1. nickel monoaluminide (Pm-3m, no. 221), S randomly substituted for Al, concentration 24% on the aluminum sublattice, 11.8 per 100 sites overall, frozen ions, orientationally averaged: PBEsol + Kubo-Greenwood (remark: the lattice partly rebuilt itself on relaxing; not fully relaxed) residual (zero-temperature) resistivity 126 μΩ·cm, residual resistivity per unit defect concentration 11 μΩ cm per % of sites
2. H-covered Ge(001)-2×1, reaction Si(SiH3)4(g) + H* → Si(SiH3)3* + SiH4(g) (exchange with a surface group; the two bonds swap partners) at a surface Ge atom, 2.56 nm² cell: r²SCAN+rVV10 bond distance of the new Si-Ge bond in the product state 2.40 Å
3. the aqueous cleavage of the Si-Si bond of SiHF2-SiH3 (a cluster model of silicon) by HF with H3O⁺, 3 further explicit waters, etchant at 1 mol/L, its parts already together, associative path: B3LYP-D4/C-PCM (remark: this method missed its lab check) increase in Gibbs energy at 25 °C across the pair of points setting the barrier in ωB97M-V 134.4 kJ mol⁻¹
4. 2H-molybdenum disulphide (P6_3/mmc, no. 194), C(S)–F(S), 2H polytype, at the measured lattice, charge 0, C3v symmetry, local vibrational mode: the 2nd highest of 2, 2-fold degenerate: PBEsol mode frequency (harmonic) 636 1/cm
5. amorphous indium gallium zinc oxide with an atomic ratio of In:Ga:Zn = 2:1:2, O atom (bonded to 1 Ga and 3 Zn; 3.40 Å from the defect) at an O vacancy holding one H (charge -1; as H on metal; the missing O was bonded to 2 In and 2 Zn; nearest metals In at 2.0 Å, Zn at 2.0 Å, In at 2.1 Å, Zn at 2.3 Å and Ga at 3.4 Å): r2SCAN (remark: not checked against measurements; a learned potential made the glass; it may ionize in a larger cell; metals trap two of the electrons, and in HSE06 such forms are almost never as stable as charge +1; without the cell's charged background, about 0.2 eV higher per unit of positive charge; with the core hole its sign may differ) initial-state O 1s core-level shift (CLS) from the mean O binding energy in the defect-free film -0.16 eV, initial-state O 1s core-level binding energy shift relative to the same atom in the defect-free structure -0.01 eV
6. hydroxylated monoclinic HfO2(-111), with 2.3 terminal OH and 2.3 bridging OH per nm², reaction O-H* + GeBr4 → O-GeBr3* + HBr (first ligand exchange), 1.31 nm² cell: r²SCAN+rVV10 (remark: this method missed its lab check on barriers; other bonds change too) activation barrier from an intermediate 0.80 eV, saddle-point energy relative to the reactant asymptote -0.56 eV, reverse barrier from an intermediate 1.10 eV, overall energy barrier including desorption (largest rise from any state to a subsequent one) 1.31 eV
7. N in-diffusion at the ferromagnetic Ni(111) surface, N coverage 2.1 atoms/nm², from the most stable surface site to the most stable subsurface site up to 2.15 Å deep: r²SCAN+rVV10 on rescaled rev-vdW-DF2 geometries (remark: the same calculation in rev-vdW-DF2 missed its lab check) overall ΔE‡ (no ZPE correction) 1.25 eV
8. cubic Sc2O3 (Ia-3), Al on Sc's site next to a vacancy of Sc, charge 0, C1 symmetry, further mode above the host's phonon bands: the only one, largest on an O with 1 Al, 3 Sc and 1 O as neighbours: r2SCAN mode frequency (harmonic) 736 1/cm
9. wurtzite aluminum nitride (P6_3mc, no. 186), Ni(Al) defect, net charge -2, 1 unpaired e⁻, 1E20 defects/cc, temperature 300 K, relaxation-time approx., free-carrier scattering omitted: r²SCAN + T-matrix and Boltzmann transport (remark: this method missed its lab check on dopants that give free carriers; the defect's scattering is probably a little low; leaves out scattering by the defect's spin or reorientation) phonon frequency at 50% cumulative lattice thermal conductivity 4.0 THz, phonon mean free path ℓ at which the normalised accumulated κ is 50% 130 nm
10. 3C-silicon carbide (F-43m, no. 216), Al(Si)–Va(C), 3C structure, spin-1/2 center with net charge 0 and roughly Cs symmetry: PBEsol on HSE06 geometries (remark: another electronic state than HSE06's) combined contribution of all aluminum atoms to the net spin magnetisation 0.00 electrons, combined contribution of all carbon atoms to the net spin magnetisation 0.26 electrons, combined contribution of all silicon atoms to the net spin magnetisation 0.74 electrons
11. (111)-oriented polar orthorhombic HfO2 (space group Pca2_1) between short-circuited (0001)-oriented ruthenium electrodes, 6 cation planes thick, hcp Ru strained to fit the film, abrupt single-domain model, polarization counted from cubic fluorite, with 1 O removed for each outermost cation at its top interface, polarized away from the top interface: LDA on r²SCAN+rVV10 geometries (remark: not checked against measurements) out-of-plane electric field E_film (negative if opposed to the polarization P) 2.5 MV/cm
12. amorphous gallium zinc oxide with an atomic Ga:Zn ratio of 1:2, Ga atom (bonded to 6 O; 3.99 Å from the defect) at an O vacancy holding one H (charge +1; as H on metal; the missing O was bonded to 2 Ga and 1 Zn; nearest metals Zn at 1.9 Å, Ga at 2.0 Å, Ga at 2.4 Å, Zn at 3.2 Å and Ga at 3.3 Å): r2SCAN (remark: not checked against measurements; a learned potential made the glass; without the cell's charged background, about 0.2 eV higher per unit of positive charge; with the core hole its sign may differ) initial-state Ga 1s core-level shift (CLS) from the mean Ga binding energy in the defect-free film 0.00 eV, initial-state Ga 1s core-level binding energy shift relative to the same atom in the defect-free structure 0.05 eV
13. F-modified TiN(100) (N → 3 F, 8.4 per nm²), initially bare, recoil ejection of F from the surface, 7.522 eV F recoil perpendicular to and away from the surface, outermost site, 1 F–Ti surface bond, cell area 0.71 nm², 0 K, one run: r²SCAN molecular dynamics (remark: the fragment may still share charge with the slab where its flight was stopped) potential energy gain after 6.35 fs 1.23 eV, potential energy gain after 13.54 fs 2.71 eV, potential energy gain after 20.4 fs 3.60 eV, potential energy gain after 29.74 fs 4.38 eV, potential energy gain after 40.13 fs 4.89 eV, potential energy gain after 51.31 fs 5.16 eV
14. wurtzite gallium(III) nitride, Ca(Ga)–F(i), charge -1, spin 1/2, about C1 symmetry, nucleus: N with 3 Ga at 1.89 to 2.04 Å and 1 Ca at 2.40 Å, with the most spin: HSE06 ¹⁴N isotropic hyperfine coupling constant 26.6 MHz, dipolar hyperfine coupling T of ¹⁴N (A∥ = A_iso + 2T) 37.3 MHz, e²Qq/h (¹⁴N) 4.33 MHz, electric field gradient asymmetry parameter 0.22, spin-up minus spin-down electron count in the atom's Voronoi cell 0.791 electrons, Ns↑ − Ns↓ in the atom's PAW sphere 0.020 electrons
15. reaction SiH2I2* → SiH2I* + I* on Ru/Si-terminated CsCl-type RuSi(110) precovered with 7.2 Cl per nm², 0.97 nm² surface supercell: harmonic transition-state theory on rev-vdW-DF2 (remark: this method missed its lab check on clean surfaces' barriers; the layer rearranges into a higher form than its reference, and a lower one may exist; the surface itself rearranges; only an estimate, as no saddle converged) lg(k_rev/s⁻¹) at 300 °C, site-normalised, unit coverages 5.4
16. decomposition of adsorbed HCOOH to adsorbed HCO and adsorbed OH on Mo(110) with 6.2 preadsorbed O atoms per nm², 1.12 nm² surface supercell: harmonic transition-state theory on rev-vdW-DF2 (remark: this method missed its lab check on clean surfaces' barriers; the layer rearranges into a higher form than its reference, and a lower one may exist; any barrier to entering the layer is left out) decadic logarithm of the reactive sticking coefficient at 300 °C in the absence of blocking by the layer 0.0
17. titanium trialuminide (I4/mmm, no. 139), D022 structure, shear on the (001) plane in the [110] direction, remaining stresses relaxed to zero: RPBE true shear stress at a shear strain of 1.4% 1.25 GPa, true shear stress at a shear strain of 3.5% 3.10 GPa, true shear stress at a shear strain of 7% 6.07 GPa, true shear stress at a shear strain of 10.5% 8.72 GPa, true shear stress at a shear strain of 14% 10.9 GPa, true shear stress at a shear strain of 17.5% 12.7 GPa
18. bixbyite indium(III) oxide, Au(In) defect, on In bonded to 6 O at 2.19 Å on average, magnetization 1 μB per cell at charge +1 and 0 μB per cell at charge 0, not the lowest-energy form at charge +1: DD-r²SCAN (remark: one charge is never the lowest (negative U); the host also self-traps holes; such barriers missed their lab check, and real ones can be far lower) Eb,p (classical, CC diagram, q = 0 before capture) 0.14 eV, Marcus hole-capture barrier, q = 0 0.06 eV
19. gold (100) surface, bare before adsorption, with 3.0 × 10¹⁴ H atoms/cm² adsorbed, reaction H(g) → H(surface), surface unit cell of 1.34 nm²: RPBE//r²SCAN+rVV10 (remark: r2SCAN+rVV10 missed its lab check) average reaction energy from zero to this coverage -2.06 eV
20. W(110), with half a layer of O in threefold hollows (2×1), surface W atom (bonded to O and 10 W, and to O of the adsorbate; 1.2 Å below the adsorbate-free surface's top heavy atom) beside the adsorbed product of the step H2O → OH* + H* (H2O dissociates at a bond to H), coverage 0.88 per nm²: r²SCAN on r²SCAN+rVV10 geometries (remark: the product may have lower forms) ground-state Bader charge of W 0.65 e, Bader charge of W with the core hole (hole charge included) 0.10 e
21. first transition state in the aqueous cleavage of the Si-O bond of Si(OH)3-OB(OH)2 (a cluster model of borosilicate glass) by HO2⁻ (keeping its O-O bond), 3 further explicit waters, etchant at 1 mol/L, associative path; at this point: Si-O forms: ωB97M-V/SMD//B3LYP-D4 Wiberg bond index of the Si–O bond to the leaving group 0.59, IAO atomic charge at the Si centre 1.89 e, IAO charge q(O) of the leaving atom -0.89 e, Wiberg bond order of the Si–O bond being formed 0.24
22. reaction TaHCp2(NH)* → TaHCp2* + NH* on N-terminated ε-TaN(10-11): optB88-vdW//rev-vdW-DF2 (remark: the same calculation in rev-vdW-DF2 missed its lab check) barrier height from the adsorbed reactant to the transition state 0.67 eV
23. Si-terminated (021) surface of C49-TiSi2 containing one Ta-on-Ti point defect at a depth of 4.2 Å, axes a < c < b: rev-vdW-DF2 (remark: the real surface would probably be partly covered by its own adatoms) height of Ta relative to the top atomic plane of the clean surface -4.18 Å, Ta displacement from the ideal lattice site 0.01 Å, Ta–Si nearest-neighbour distance 2.60 Å, Bader net atomic charge Q(Ta) 0.83 e, largest shift in a host atom's position 0.06 Å
24. first activated complex in the wet oxidation of the Si-Ge bond of SiGe cluster Si(GeH3)(OH)2-GeH3 by H2O2 in aqueous solution, 2 further explicit waters, etchant at 1 mol/L, multistep oxidation; at this point: Si-O forms and 2 H transfers: ωB97M-V/SMD//B3LYP-D4 Wiberg bond index of the Si–Ge bond to the leaving group 0.89, IAO atomic charge at the Si centre 1.16 e, IAO charge q(Ge) of the leaving atom 0.15 e, Wiberg bond order of the Si–O bond being formed 0.41
25. the aqueous equilibrium [Hg(C3H4N2)(H2O)5]²⁺ + C3H4N2 ⇌ [Hg(C3H4N2)2(H2O)2]²⁺ + 3 H2O, ligand, in any protonation state: pyrazole: r²SCAN-D4/SMD//B3LYP-D4 with no outer waters (remark: the same calculation in ωB97M-V/SMD missed its lab check; the method's mean absolute error on like measurements is 10.1 log units) log10 of the stability constant at 25 °C 7.9
26. amorphous In-Zn oxide (In:Zn = 2:1), O atom (bonded to 3 In and 1 Zn; 3.05 Å from the defect) at an O vacancy with one H 3.8 Å away (charge -1; as H on metal; the missing O was bonded to 3 In and 1 Zn; the metals nearest to the vacant site are Zn at 1.8 Å, In at 1.8 Å, In at 2.2 Å, Zn at 2.9 Å and In at 3.2 Å): LAK on r²SCAN geometries (remark: such values missed their lab check; a learned potential made the glass; it may ionize in a larger cell; metals trap two of the electrons, and in HSE06 such forms are almost never as stable as charge +1; the sign means little, as η is near 1) C_Q(¹⁷O) -1.85 MHz
27. the product complex of the gas-phase ligand exchange Cu(iPr-amd) + SiH(CH3)3 → CuH + Si(CH3)3(N(C(CH3)(NCH(CH3)2))(CH(CH3)2)), singlet; iPr-amd: N,N'-diisopropylacetamidinate: r²SCAN-D4//ωB97X-D3(BJ) (remark: not checked against measurements) enthalpy minus the summed enthalpies of the isolated reactants, all at 298 K -146.1 kJ mol⁻¹
28. bare NiO(100) surface, etch step CF3I(g) → CF3 (near the surface, with no covalent bond to it) + I (on 2 Ni) (CF3I breaking its C-I bond), surface unit cell of 1.38 nm²: r²SCAN+rVV10 (remark: not checked against measurements; no Hubbard U; the product is barely a minimum) ΔE_rxn (separated reactants → product) 0.38 eV
29. otherwise bare InAs(110), reaction C2H5* → H* + C2H4(g) (β-hydride elimination; the group's β H atom goes to a surface As atom that is three or more bonds from its site) at two bonded surface atoms (In-C2H5 and bare As), surface cell area 1.57 nm²: r²SCAN+rVV10 bond distance of the new H-As bond in the product state 1.51 Å
30. α-cristobalite SiO2(101) at a single-silanol coverage of 4.9 groups/nm², etch step (*NH)2(*O)SiF + H(g) → (*NH)2SiHF + *O• (H• breaking the Si-O back bond, from the Si side; NH in place of two of the site's O neighbours), 1.63 nm² supercell: HSE06-D3(BJ)//r²SCAN+rVV10 calculated band gap of the thin slab before the reaction step, including surface states 6.77 eV, highest occupied orbital energy of the initial slab on the absolute vacuum scale -8.09 eV, E_LUMO − E_vac of the slab before reaction -1.32 eV, calculated post-reaction thin-slab bandgap (products adsorbed, surface states included) 2.76 eV
31. the transition state of the gas-phase protolysis VCl4 + N2H4 → V(NH2NH)Cl3 + HCl, doublet path: ωB97X-D3(BJ) magnitude of the imaginary wavenumber 184 1/cm, Cl–H bond length (additional bond between the reactants) 2.20 Å, Mayer bond index of the additional Cl–H bond joining the two reactants 0.17, total Hirshfeld charge of the reactant 1 fragment -0.43 e, net spin population (α − β) on the first reactant moiety 1.01
32. the gas-phase dissociative electron attachment e⁻ + BMe2(NiPr2) → BMe2⁻ + NiPr2: B2GP-PLYP-D3(BJ)//ωB97X-D3(BJ) (remark: not checked against measurements) minimum energy thermochemically required for the reaction at 0 K 5.10 eV